Simulation summary

Calculations on Au4Al3 (space group I4/mmm) with PET-OMat-S (machine-learned potential) yield a formation energy of -0.38 eV atom⁻¹.
Calculations on A15 V3Sn (space group Pm-3n) (+1% biaxial strain in the (001) plane, other dimensions held) with DFT (PBEsol) yield a lowest optical-branch frequency at the BZ center (negative for an imaginary mode) of 86.98 cm-1.
With HSE06 hybrid DFT, we obtain for cubic Sr6SnPbNF (space group F-43m) an average volume per atom of 28.8 Å³ per atom.
With r2SCAN meta-GGA, we obtain for rhombohedral K2BaMo2O8 (space group R-3m) (uniaxial ε_[1-100] = +2%, ε⊥ = 0) a lowest optical-branch frequency at the BZ center (negative for an imaginary mode) of -31.79 cm-1, an average electronic part of the relative permittivity of 2.902 and a directionally averaged long-wavelength refractive index of 1.704.